{"formula": "RbO4Cl", "sg": "F-43m", "case": "biaxial ε∥ = -1.2%, (001) plane", "xc": "PET-OMAD-S (machine-learned potential)", "energy relative to the unstrained cell [meV/atom]": 0.408, "mean in-plane stress, positive in tension [GPa]": -0.292}
{"formula": "B1 PbS", "case": "biaxial ε∥ = +0.75%, (001) plane", "xc": "MACE-MPA-0 (machine-learned potential)", "energy relative to the unstrained cell [meV/atom]": 1.161, "mean in-plane stress, positive in tension [GPa]": 0.890}
{"formula": "Th2N2BrCl", "sg": "P21/m", "case": "+3% biaxial strain in the (001) plane", "xc": "r2SCAN", "energy relative to the unstrained cell [meV/atom]": 13.87, "mean in-plane stress, positive in tension [GPa]": 3.377}
{"formula": "raspite-type PbWO4", "case": "uniaxial strain ε = +1% along [100]", "xc": "PET-OMat-S (machine-learned potential)", "energy relative to the unstrained cell [meV/atom]": 0.273, "uniaxial stress, positive in tension [GPa]": 0.482}
{"formula": "half-Heusler LuNiBi", "sg": "F-43m", "case": "biaxial ε∥ = -0.5%, (001) plane", "xc": "PBE", "energy relative to the unstrained cell [meV/atom]": 0.653, "mean in-plane stress, positive in tension [GPa]": -0.909}
{"formula": "sinoite (Si2N2O)", "case": "+3% biaxial (010) strain at constant perpendicular cell length", "xc": "PBE", "remark": "doubtful", "energy relative to the unstrained cell [meV/atom]": 25.40}
{"formula": "columbite TiO2", "case": "uniaxial strain ε = +1.6% along [001]", "xc": "PBE", "energy relative to the unstrained cell [meV/atom]": 2.028, "uniaxial stress, positive in tension [GPa]": 4.073}
{"formula": "CsCl-type LuIr", "case": "biaxial ε∥ = -0.5%, (001) plane", "xc": "r2SCAN", "energy relative to the unstrained cell [meV/atom]": 1.116, "mean in-plane stress, positive in tension [GPa]": -1.467}
{"formula": "Ba4BiAs", "sg": "Cmcm", "case": "biaxial ε∥ = +0.75%, (100) plane", "xc": "PET-OMAD-S (machine-learned potential)", "energy relative to the unstrained cell [meV/atom]": 0.875, "mean in-plane stress, positive in tension [GPa]": 0.459}
{"formula": "SnGe", "sg": "Pmna", "case": "biaxial ε∥ = +0.5%, (001) plane", "xc": "PET-OMAD-S (machine-learned potential)", "energy relative to the unstrained cell [meV/atom]": 0.289, "mean in-plane stress, positive in tension [GPa]": 0.326}
{"formula": "SiSe2", "sg": "Ibam", "case": "+1.5% biaxial (100) strain at constant perpendicular cell length", "xc": "PBE+D3(BJ)", "energy relative to the unstrained cell [meV/atom]": 1.987, "mean in-plane stress, positive in tension [GPa]": 0.855}
{"formula": "Ti8Si5Ge3", "sg": "P2/m", "case": "uniaxial strain ε = +2% along [001]", "xc": "PET-OMAD-S (machine-learned potential)", "remark": "doubtful", "energy relative to the unstrained cell [meV/atom]": 3.369, "uniaxial stress, positive in tension [GPa]": 3.727}
{"formula": "HfZr3O8", "sg": "I-42m", "case": "uniaxial [110] strain of +2%, laterally clamped", "xc": "PBEsol", "energy relative to the unstrained cell [meV/atom]": 4.759, "uniaxial stress, positive in tension [GPa]": 7.094}
{"formula": "Ba3HfTi2O9", "sg": "Cmmm", "case": "uniaxial [100] strain of +2%, laterally clamped", "xc": "MACE-MPA-0 (machine-learned potential)", "energy relative to the unstrained cell [meV/atom]": 4.913, "uniaxial stress, positive in tension [GPa]": 5.616}
{"formula": "Sn2SeS3", "case": "sheet, +0.75% biaxial strain in its plane", "xc": "PBE", "energy relative to the unstrained cell [meV/atom]": 1.158, "mean in-plane stress, positive in tension [N/m]": 0.600}
{"formula": "TiVO4", "sg": "I41md", "case": "biaxial ε∥ = +0.75%, (001) plane", "xc": "MACE-MPA-0 (machine-learned potential)", "energy relative to the unstrained cell [meV/atom]": 0.613, "mean in-plane stress, positive in tension [GPa]": 0.989}